Calculated properties

We ran transition-state theory on rev-vdW-DF2//r2SCAN+rVV10 on the reaction MoCl5 → MoCl4* + Cl* at a full inhibitor layer of ethanol (bound by EtOH + OH* → C2H5O* + H2O; 4.1 per nm²), less one molecule per cell, on amorphous TiO2 surface with an OH density of 4.1 nm⁻² (1.46 nm² cell, gas at 10 Pa) (remark: not checked against measurements; from a constrained structure, not a true saddle; one patch of a glass that a learned potential made; the constraint may raise the top; with estimated vibrations) and found that its log10(k/s⁻¹) from the adsorbed state at 400 °C is 11.0.

When a cobalt vacancy adjacent to a ruthenium atom occupying a cobalt lattice site in fluorite-type CoSi2 (in the lowest form on its migration path) is calculated with GGA-PBEsol (remark: a rival form or path lies close; not checked against measurements), the P_min, lowest principal value of the elastic dipole tensor Pij (P > 0 for expansion) is -2.0 eV, the second-largest principal component of the elastic dipole tensor (positive if the defect expands the lattice) is 2.1 eV and the largest principal value of the elastic dipole tensor (positive for lattice expansion) is 3.6 eV.

When the reaction HfCl4 → HfCl3* + Cl* at a full inhibitor layer of isopropanol (bound by iPrOH → C3H7O* + ½ H2; 4.0 per nm²) on clean W(110) surface (1.48 nm² cell, gas at 10 Pa) is calculated with transition-state theory on r2SCAN+rVV10 (remark: not checked against measurements; from a constrained structure, not a true saddle; the inhibitors move aside, over an unknown barrier; the top may be a constrained point on the way into the layer; with estimated vibrations), the Arrhenius activation energy of the surface reaction starting from the adsorbed state at 250 °C is 0.75 eV, the log10 A (s⁻¹), reaction from the adsorbed state, 250 °C is 12.1, the log10(k/s⁻¹) from the adsorbed state at 250 °C is 4.9, the decadic logarithm of the reverse reaction rate constant, k in s⁻¹, at 250 °C is -1.7 and the log10 of the forward turnover frequency in s⁻¹ at 250 °C, neglecting the reverse reaction is -4.9.

We ran GGA-PBEsol on the MnP-type PtSi(010) / 7 atomic planes of N-terminated rock-salt TiN(111) / MnP-type PtSi(010) junction (listed from the bottom up, matched at 3:13:3 surface cells, strained by up to 2.8%, each crystal's close-packed rows turned from the last one's by 1° then 1°) (remark: the same calculation in r2SCAN missed its lab check; an idealized interface; a lower structure may exist) and found that its W_adh of the upper PtSi on TiN is 2.56 J/m^2.

We ran PBEsol on HSE06 geometries on a gallium vacancy adjacent to a silicon atom occupying a gallium lattice site in GaN (charge -1, spin 1/2, about C1 symmetry, nucleus: Ga with 4 N at 1.92 to 1.96 Å, 1.92 Å from the atom with the most spin, the lower in isotropic coupling's size of 2 such) and found that its ⁶⁹Ga nuclear quadrupole coupling eQV_zz/h is 13.6 MHz and its N↑ − N↓ in the atom's Voronoi cell is -0.003 electrons.

We ran PBE0-D3(BJ) on the gas-phase reaction Al(C2H5)Cl2 → AlHCl2 + C2H4 and found that its magnitude of the imaginary frequency at the transition state is 662 cm⁻¹, its C–H distance in the transition state, breaking bond is 1.737 Å, its Al–C distance in the transition state, breaking bond is 2.094 Å and its TS Al···H distance (bond formation) is 1.654 Å.

When boron at an interstitial site in monoclinic WO3 (space group P21/c) is calculated with r2SCAN with HSE06 band edges (remark: a lower state may be missing; a further charge may be stable), the q_max (stable charge states) is 3 e and the lower end of the stable charge-state range is 1 e.

We ran CCSD(T)//ωB97X-D3(BJ) on the dissociation of SiH(SH) into Si(SH) and H in the gas phase (remark: not checked against measurements) and found that its dissociation energy at 0 K is 3.18 eV.

When SiHOC(CH3)(CHC(CH3)(O))* → acac* + SiH* on Ru(10-15) (acac: acetylacetonate) is calculated with harmonic transition-state theory on rev-vdW-DF2 (remark: this method missed its lab check on barriers; the saddle has no imaginary mode on a rigid slab; a lower path, on which other bonds change too, may exist; the barrier may be far too high, as the path may not begin at the reactant's lowest pose; the saddle is mainly another motion than the bond's breaking), the log10(k_rev/s⁻¹) at 300 °C, per site at unit coverages is -3.0.

When an O atom (bonded to O and Si of the surface) of reacted atomic O (turned into HO2 (with OH from the slab, on Si)) on α-cristobalite SiO2 (101) with silanol number αOH = 4.9 nm⁻² (single silanols) (coverage 0.61 per nm²) is calculated with r2SCAN ΔSCF on r2SCAN+rVV10 geometries (remark: not checked against measurements; other products may be lower), the O 1s BE shift, initial-state part (reference: O bonded to 2 H in gas-phase H2O) is 1.81 eV.

We ran HSE06 on r2SCAN geometries on an In atom (bonded to 6 O; 3.82 Å from the defect) at interstitial H (charge +1; as a hydroxyl; nearest metals Ga at 2.4 Å, Zn at 2.7 Å, Zn at 2.8 Å, Zn at 2.9 Å and Ga at 3.0 Å) in amorphous InGaZnO_x (In/Ga/Zn molar ratio 3/1/1) (remark: such values missed their lab check, which had only other elements; a learned potential made the glass) and found that its indium-115 quadrupolar coupling C_Q is 209 MHz.

When the gas-phase reaction AuMe3(PMe3) → AuMe2(PMe3) + Me is calculated with a collision-limit estimate on ωB97M(2)//PBE0-D3(BJ) (remark: not checked against measurements), the log10 of the upper-bound first-order rate constant (s⁻¹) in the high-pressure limit at 200 °C is -8.3, the log10 of the upper-bound first-order rate constant (s⁻¹) in the high-pressure limit at 300 °C is -3.5 and the log10 of the upper-bound first-order rate constant (s⁻¹) in the high-pressure limit at 400 °C is -0.1.

When the Si2Cl6 adsorption complex on clean Ir(111) (coverage 0.98 per nm², reacted: split into SiCl2 (on Ir), SiCl3 (on Ir) and Cl (on Ir), 1 Si-Si and 2 Si-Cl bonds opened and 1 Si-Cl bond formed) is calculated with rev-vdW-DF2 (remark: the same calculation in r2SCAN+rVV10 missed its lab check; other products may be lower), the reactive adsorption energy E_ads vs. gas-phase adsorbate (more negative = stronger binding) is -3.77 eV.

We ran transition-state theory on ωB97M-V//PBE0-D3(BJ) on the gas-phase reaction Pb(NEtMe)2 → PbH(NEtMe) + MeN=CHMe (remark: not checked against measurements) and found that its decadic logarithm of k∞ in s⁻¹ at a temperature of 200 °C is 0.8, its decadic logarithm of k∞ in s⁻¹ at a temperature of 300 °C is 3.1 and its decadic logarithm of k∞ in s⁻¹ at a temperature of 400 °C is 4.7.

We ran HSE06 on r2SCAN geometries on an O atom (bonded to 1 Ga and 2 Zn; 3.21 Å from the defect) at interstitial H (charge -1; as a hydroxyl; nearest metals Zn at 2.3 Å, Zn at 2.5 Å, Zn at 2.6 Å, In at 2.7 Å and Ga at 3.3 Å) in amorphous InGaZnO4 (remark: such values missed their lab check; a learned potential made the glass; it may ionize in a larger cell; metals trap two of the electrons, and in HSE06 such forms are almost never as stable as charge +1) and found that its ¹⁷O NMR quadrupolar coupling parameter C_Q is 4.82 MHz.

We ran rev-vdW-DF2 on Al(CH3)2Cl* → Al(CH3)2* + Cl* on the Al-terminated Al3Ti(110) surface (remark: this method missed its lab check; an adsorbate has partly split; only an estimate, as no saddle converged; the top lies below the separated reactants or products) and found that its activation barrier relative to the adsorbed reactant is -0.05 eV.